NaFeO2 (R-3m) (spins alternating (10-11) planes) was studied in WC, where its total magnetic moment per atom equals 0.00 μB per atom.